Computed values

PtRh2 (space group Pnma), neutral rhodium monovacancy (site 1 of 2), 24-atom cell; DFT (PBEsol); DOS within ~0.4 eV of E_F: 1.505 states/eV per atom
Al6CuPd5 (space group P2/m), neutral oxygen interstitial, 24-atom cell, from the pure elements; MACE-MPA-0 (machine-learned potential); energy of formation: -1.49 eV
Ga2SeTe2 (space group Cc); hybrid DFT (HSE06); volume: 30.1 Å^3/atom
BeCd4Te5 (space group Imm2), (100) slab, 8.9 Å film; hybrid DFT (HSE06); surface energy: 0.21 J/m²
AuBiO2 (space group C2/m), neutral bismuth monovacancy, 32-atom cell; hybrid DFT (HSE06); computed largest spacing between adjacent energy levels near the Fermi level: 1.449 eV; computed electronic gap between occupied and empty levels: 0.000 eV
SnGe6Si9 (space group Pm), P substituting for Si (site 1 of 9), 1 in 18; r2SCAN+SOC; substitution energy E_sub: 0.38 eV
ordered In0.6Al0.4Sb (space group I-4m2); DFT-LDA (remark: doubtful: it includes the strain energy of another functional's geometry); formation energy per atom: -0.13 eV per atom
SnGeS2Se2 (space group P21/m), sheet, 1 layer; DFT (r2SCAN) (remark: doubtful); CBM depth below vacuum: 5.74 eV
LaIrAl2 (space group Cmcm); MACE-MPA-0 (machine-learned potential); volume: 20.8 Å^3/atom
HfLaN3Nb (space group P21/m), (100) slab, 16.7 Å film; vdW-DF-cx; WF: 3.36 eV
ordered Ag2SiTe2.5Se0.5 (space group Cm); DFT (r2SCAN); mass density: 5.661 g/cm^3; ⟨d_NN⟩: 2.575 angstrom; cell parameter a: 7.677 angstrom; b lattice parameter: 13.01 angstrom; length of lattice vector c: 7.658 angstrom; conventional-cell β: 112.5 deg
PbTi2O5 (space group Pmmn), (100) surface, 5.6 Å film; WC (remark: doubtful: it includes the strain energy of another functional's geometry); surface energy: 0.89 J/m²
Nb4ZnSi (space group P4/mcc); r2SCAN+SOC; DOS within ~0.4 eV of E_F: 0.666 states/eV per atom
Al3Ga4Sb7 (space group R3), neutral antimony monovacancy (next to 2 Al and 2 Ga), 28-atom cell, from the pure elements; r2SCAN+rVV10 (remark: doubtful: it includes the strain energy of another functional's geometry); energy of formation: 3.72 eV
ClCuO2Sr2 (space group R-3m), fluorine replacing oxygen, 1 in 8; hybrid DFT (HSE06); computed electronic gap between occupied and empty levels: 1.404 eV; net magnetic moment of the simulation cell (spin only): 1 Bohr magnetons; max. atomic spin moment m_s: 0.199 Bohr magnetons
Sr5Pb3F (space group Fmmm), In substituting for Pb (9-fold site), 1 in 12; DFT (PBEsol); DOS within ~0.4 eV of E_F: 0.597 states/eV per atom
GeLaMn2Si (space group I4mm), (100) slab, 6.0 Å film; hybrid DFT (HSE06); DOS within ~0.2 eV of E_F: 0.323 states/eV per atom; spin polarization near E_F: 18.72 %; max. atomic spin moment m_s: 3.662 Bohr magnetons
O8SrV3 (space group C2/m), (100) slab, 12.9 Å film; hybrid DFT (HSE06) (remark: doubtful: it includes the strain energy of another functional's geometry); surface energy: 1.04 J/m²
SrNiCuZn (space group R3m), Cd substituting for Zn, 1 in 8; MACE-MPA-0 (machine-learned potential); substitution energy E_sub: 0.48 eV
AgInMgSSe2 (space group Cm); DFT-LDA (remark: doubtful: it includes the strain energy of another functional's geometry); MgAgInSe3–MgAgInS3 mixing energy (Cm endmembers as reference): 11.67 meV/atom
O3-LiMoO2, (10-10) slab, 4.8 Å film; PBEsol+DMFT; largest long-lived d-shell local moment in the paramagnetic state: 0.195 Bohr magnetons; maximum equal-time d-shell moment: 1.651 Bohr magnetons; quasiparticle mass renormalisation: 1.163
F8Ge2Sn (space group C2/m); rVV10; formation energy per atom: -2.37 eV per atom
B2 CuPd, platinum replacing copper, 12.5% Pt; hybrid DFT (HSE06); DOS within ~0.4 eV of E_F: 0.438 states/eV per atom
BiHf6Pt (space group Pm-3); MS1; DOS within ~0.4 eV of E_F: 0.845 states/eV per atom
CoFe2NiPt2 (space group P4mm), (110) slab, 5.6 Å film; mTASK; DOS within ~0.2 eV of E_F: 0.687 states/eV per atom; max. atomic spin moment m_s: 3.637 Bohr magnetons
BrHIY (space group P-3m1), ultrathin sheet, 2 layers; HISS+SOC; effective mass of electrons: 1.23 m_0
ordered Ga0.5Al0.5Sb (space group I-42d), (110) slab, 17.4 Å film; BLYP (remark: doubtful: it includes the strain energy of another functional's geometry); surface energy: 0.37 J/m²
GaRhSr (space group P4/nmm); r2SCAN+SOC (remark: doubtful: it includes the strain energy of another functional's geometry); formation energy per atom: -0.70 eV per atom
AgCuMg4 (space group I422), (100) slab, 6.5 Å film; PET-OMat-S (machine-learned potential); surface energy: 0.89 J/m²
AlCuNi2 (space group I4/mmm), (100) slab, 9.3 Å film; mBEEF; DOS within ~0.2 eV of E_F: 0.417 states/eV per atom
CdPb5Se6 (space group C2/m), (010) slab, 12.8 Å film; optPBE-vdW; CBM depth below vacuum: 3.77 eV
F6NaRhSr (space group P312), lanthanum replacing strontium, 16.7% La; DFT (PBEsol); net magnetic moment of the simulation cell (spin only): 1 Bohr magnetons; max. atomic spin moment m_s: 0.116 Bohr magnetons